Simulation summary

## Rb2SrZn2Se2S2 in Cm
r²SCAN results
formation energy: -1.42 eV/atom

## Sr2Ni4Mg5Zn in Cmmm
r2SCAN-L results
formation energy: -0.09 eV/atom

## Pd₃C in P6₃22
DFT-LDA results
remark: doubtful: it includes the strain energy of another functional's geometry
formation energy: 0.19 eV/atom

## TaNb3Se3S3 in Pm
GGA-PBEsol results
formation energy: -1.03 eV/atom

## Zr₂PS₂ in R3̄m
rVV10 results
formation energy: -1.54 eV/atom

## Hf₃Ni₂Ge₃ in Cmcm
GGA-PBEsol results
formation energy: -0.78 eV/atom

## In3Al3S2Te4 in Cm
r2SCAN+D3(BJ) results
formation energy: -0.53 eV/atom

## CdZn₂STeSe in I2₁2₁2₁
DFT-LDA results
remark: doubtful: it includes the strain energy of another functional's geometry
formation energy: -0.41 eV/atom

## TiCu₈ in I4/mmm
r2SCAN-L results
remark: doubtful: it includes the strain energy of another functional's geometry
formation energy: 0.03 eV/atom

## Zr₄SnC₂Sb in P6̄m2
HSE results
remark: doubtful: it includes the strain energy of another functional's geometry
formation energy: -0.93 eV/atom

## Li2AgAsS4 in I-42m
vdW-DF-C09 results
formation energy: -0.64 eV/atom

## Ca2Sc2Sb2P in I4/mmm
r²SCAN results
formation energy: -1.23 eV/atom